Computed values

orthorhombic ordered Sr0.75Ba0.25S [Cmmm, orthorhombic] by SCAN+rVV10 → ΔE_f -2.49 eV atom⁻¹
monoclinic lead cadmium sulfide (Pb3CdS4) [C2/m, monoclinic] by GGA-PBEsol → ΔE_f -0.55 eV atom⁻¹
hexagonal lanthanum iridium germanide (LaIrGe) [P-6m2, hexagonal] by LDA (remark: doubtful: it includes the strain energy of another functional's geometry) → ΔE_f -0.75 eV atom⁻¹
Li2Te [P4/nmm] by PBEsol+D3 → ΔE_f -1.03 eV atom⁻¹ [experimental value: Li2Te (Fm-3m): formation enthalpy = -355.64 kJ/mol, or -1.2287 eV/atom (298.15 K)]
trigonal cesium rubidium sodium arsenide (Cs3RbNa2As2) [P3m1, trigonal] by PET-OMAD-S (machine-learned potential) → ΔE_f -0.35 eV atom⁻¹
Ti3Au [Cmcm] by PET-OMAD-S (machine-learned potential) → ΔE_f -0.29 eV atom⁻¹
LuNbS4 [C2/c] by r²SCAN → ΔE_f -1.51 eV atom⁻¹
rhombohedral potassium magnesium phosphide (KMg4P3) [R-3m, rhombohedral] by r2SCAN+D3(BJ) → ΔE_f -0.80 eV atom⁻¹
hexagonal Zr2Zn2GaAl intermetallic [P-6m2, hexagonal] by GGA-PBEsol → ΔE_f -0.50 eV atom⁻¹
Li3Ti3Ir3SnSi2 [Imm2] by GGA-PBEsol → ΔE_f -0.81 eV atom⁻¹
YInS3 [R3c] by LDA (remark: doubtful: it includes the strain energy of another functional's geometry) → ΔE_f -1.39 eV atom⁻¹
tetragonal Au2HgGeTe4 [I-42m, tetragonal] by GGA-PBEsol → ΔE_f -0.03 eV atom⁻¹